Calculated properties

Within SOGGA, MnRe3Al2 [Amm2] is found to have a formation energy of -0.23 eV per atom.
A substitutional vanadium impurity at the Ti site (site 3 of 3) in monoclinic Mg2HfTi3O10 [Cm, #8] (16.7% V) was studied in OFR2, where its net spin moment of the cell equals 0.999 μB and its largest spin moment on one atom equals 0.930 μB.
Within r2SCAN+SOC, a neutral Si-site vacancy (4-fold site) in tetragonal Ba2MgAu4Si3 [P-4m2, #115] (40-atom cell, from the pure elements) (remark: doubtful: it includes the strain energy of another functional's geometry) is found to have a formation energy of 1.06 eV.
Within HSE06, tetragonal TiAg2Al (110) [P4/mmm, #123] (6.3 Å film) (remark: doubtful) is found to have a density of states within about 0.2 eV of the Fermi level of 0.366 states/eV per atom.
Within r2SCAN+D3(BJ)-ATM, a substitutional vanadium impurity at the Ti site in orthorhombic zinc titanium nitride [Pna21, #33] (1 in 8) is found to have a substitution energy of 1.80 eV.
Within PBEsol, tetragonal Sc2HfZrIr2Co2 [P-4m2, #115] is found to have a density of 11.24 g/cm³, a mean distance to the nearest neighbour of 2.741 Å, a mean distance from Hf to its 8 nearest neighbours of 2.737 Å and a mean distance from Zr to its 8 nearest neighbours of 2.753 Å.
Within MEAM (force field), orthorhombic MnFe2Co3Ni4 [Pmm2, #25] is found to have a shear modulus (Hill average) of 77.48 GPa, a Young's modulus (Hill average) of 204.5 GPa, a highest zone-centre vibration of the computed cell of 296.5 cm⁻¹, an energy of mixing from MnFe5Ni4 and MnCo5Ni4 in the Pmmm structure of -10.52 meV/atom, a Poisson's ratio (Hill average) of 0.320 and a longitudinal speed of sound in a polycrystal of 5.872 km/s.
tetragonal ScGa3Al2N6 [P-4m2, #115] was studied in DD-r2SCANH, where its calculated widest gap near the Fermi level equals 4.246 eV and its calculated gap between filled and empty levels equals 4.246 eV.